Computed values

r²SCAN with HSE06 band edges predicts that La on Ba's site in Ba2NH [R-3m] (in the growth that favours it most) (remark: further charges may be stable) has a formation energy with the Fermi level at midgap of -0.49 eV.
r²SCAN with HSE06 band edges predicts that a Ca atom occupying a La lattice site (Ca_La) in LaMgO6SrTa [Pc] (in the growth that favours it most) has a formation energy with the Fermi level at midgap of -0.40 eV.
r²SCAN with HSE06 band edges gives Mo on V's site in AlVO4 [I-4] (in the growth that favours it most) (remark: further charges may be stable) a formation energy with the Fermi level at midgap of 0.68 eV.
r²SCAN with HSE06 band edges gives Cl on O's site in Ca6SnO8 [Fm-3m] (site 24e at 0.22 0 0, in the growth that favours it most) (remark: further charges may be stable) a formation energy with the Fermi level at midgap of 0.54 eV.
r²SCAN with HSE06 band edges predicts that a W atom occupying a Sb lattice site (W_Sb) in O6SbScTi [P-31c] (in the growth that favours it most) has a formation energy with the Fermi level at midgap of -0.81 eV.
r²SCAN with HSE06 band edges gives a Cr atom occupying a Hf lattice site (Cr_Hf) in GeHf3O8 [P-43m] (in the growth that favours it most) a formation energy with the Fermi level at midgap of 1.01 eV.
r²SCAN with HSE06 band edges gives Ti on Al's site in Ba3AlF9 [Pnma] (in the growth that favours it most) a formation energy with the Fermi level at midgap of -0.37 eV.
r²SCAN with HSE06 band edges gives an O vacancy (V_O) in zeta-Nb2O5 (site 8f at 0.11 0.45 0.97, in the growth that favours it most) (remark: further charges may be stable) a formation energy with the Fermi level at midgap of -1.22 eV.
r²SCAN with HSE06 band edges gives Al on Hf's site in HfSnSi2O7 [C2] (in the growth that favours it most) a formation energy with the Fermi level at midgap of 0.16 eV.
r²SCAN with HSE06 band edges predicts that a Zr-on-W antisite (Zr_W) in Fr2O12W3Zr [C2] (site 4c at 0.25 0.73 0.98, in the growth that favours it most) has a formation energy with the Fermi level at midgap of 1.66 eV.
r²SCAN with HSE06 band edges gives W on Ta's site in ScTaO4 [Pnc2] (in the growth that favours it most) (remark: further charges may be stable) a formation energy with the Fermi level at midgap of -0.75 eV.
r²SCAN+rVV10 with HSE06 band edges gives a Mn atom occupying a Cd lattice site (Mn_Cd) in CdKSb [P4/nmm] (in the growth that favours it most) a formation energy with the Fermi level at midgap of 0.16 eV.
r²SCAN with HSE06 band edges gives a Ni atom occupying a Hf lattice site (Ni_Hf) in ferroelectric orthorhombic HfO2 (in the growth that favours it most) (remark: further charges may be stable) a formation energy with the Fermi level at midgap of 0.02 eV.
r²SCAN+rVV10 with HSE06 band edges gives the Bi self-interstitial (Bi_i) in BiInTe2 [R3m] (in the growth that favours it most) (remark: further charges may be stable; The perfect crystal gains by a distortion that a defect or a carrier set off in another calculation, so it is probably unstable at 0 K, and these numbers are for the undistorted form) a formation energy with the Fermi level at midgap of 0.61 eV.
r²SCAN with HSE06 band edges predicts that a Gd atom occupying a Ce lattice site (Gd_Ce) in CeHf3O8 [P1] (in the growth that favours it most) has a formation energy with the Fermi level at midgap of 0.13 eV.
r²SCAN with HSE06 band edges predicts that a Li atom occupying a Mg lattice site (Li_Mg) in MgO6P2 [C2/c] (site 4c at 0.25 0.25 0, in the growth that favours it most) (remark: further charges may be stable) has a formation energy with the Fermi level at midgap of -0.56 eV.
r²SCAN with HSE06 band edges gives an Al atom occupying a Ge lattice site (Al_Ge) in CaGeLi2O4 [I-42m] (in the growth that favours it most) a formation energy with the Fermi level at midgap of 0.22 eV.
r²SCAN with HSE06 band edges predicts that a N atom occupying an O lattice site (N_O) in OSeTh [P4/nmm] (in the growth that favours it most) has a formation energy with the Fermi level at midgap of 0.17 eV.
r²SCAN with HSE06 band edges gives a Nb atom occupying a Zr lattice site (Nb_Zr) in tetragonal O3SrZr (in the growth that favours it most) (remark: The perfect crystal gains by a distortion that a defect or a carrier set off in another calculation, so it is probably unstable at 0 K, and these numbers are for the undistorted form) a formation energy with the Fermi level at midgap of -1.42 eV.
r²SCAN with HSE06 band edges predicts that a Nb atom occupying a Zr lattice site (Nb_Zr) in MgN2Zr [I41/amd] (in the growth that favours it most) has a formation energy with the Fermi level at midgap of -0.58 eV.
r²SCAN with HSE06 band edges predicts that the O self-interstitial (O_i) in gamma-NOTa (in the growth that favours it most) has a formation energy with the Fermi level at midgap of 2.19 eV.
r²SCAN with HSE06 band edges predicts that a Cl atom occupying an O lattice site (Cl_O) in thortveitite-type O7Sc2Si2 (site 2c at 0 0 0.5, in the growth that favours it most) has a formation energy with the Fermi level at midgap of 1.17 eV.
r²SCAN with HSE06 band edges predicts that a K atom occupying a Ba lattice site (K_Ba) in Ba4Ga2O7 [P21/c] (site 4e at 0.25 0.55 0.79, in the growth that favours it most) has a formation energy with the Fermi level at midgap of -0.31 eV.
r²SCAN+rVV10 with HSE06 band edges gives a N atom occupying an O lattice site (N_O) in AsOSbSr4 [I4mm] (in the growth that favours it most) (remark: further charges may be stable) a formation energy with the Fermi level at midgap of 0.36 eV.
r²SCAN with HSE06 band edges predicts that a La atom occupying a Ba lattice site (La_Ba) in BBaFO3Zn [P-6] (in the growth that favours it most) (remark: further charges may be stable) has a formation energy with the Fermi level at midgap of 0.19 eV.
r²SCAN with HSE06 band edges gives Pm on Ba's site in Ba5V3O12F [P63/m] (site 4f at 1/3 2/3 0.0, in the growth that favours it most) (remark: further charges may be stable) a formation energy with the Fermi level at midgap of -0.67 eV.
r²SCAN with HSE06 band edges gives a Si atom occupying an Al lattice site (Si_Al) in Al2BaO7Sb2 [R32] (in the growth that favours it most) a formation energy with the Fermi level at midgap of 0.14 eV.
r²SCAN with HSE06 band edges gives a Cl atom occupying an O lattice site (Cl_O) in Ba2O4Ti [P21/c] (site 4e at 0.14 0.68 0.64, in the growth that favours it most) (remark: further charges may be stable) a formation energy with the Fermi level at midgap of 0.69 eV.
r²SCAN with HSE06 band edges predicts that a W-on-Hf antisite (W_Hf) in α-HfO8W2 (in the growth that favours it most) has a formation energy with the Fermi level at midgap of 0.46 eV.
r²SCAN with HSE06 band edges predicts that a K atom occupying a Ba lattice site (K_Ba) in BaN2O2Si2 [Pbcn] (in the growth that favours it most) (remark: further charges may be stable) has a formation energy with the Fermi level at midgap of 0.67 eV.
r²SCAN with HSE06 band edges predicts that interstitial Ga in chalcopyrite AgGaSe2 [I-42d] (in the growth that favours it most) (remark: further charges may be stable) has a formation energy with the Fermi level at midgap of 1.94 eV.
r²SCAN with HSE06 band edges predicts that a Ge-on-Mg antisite (Ge_Mg) in double perovskite GeLa2MgO6 (in the growth that favours it most) has a formation energy with the Fermi level at midgap of 0.42 eV.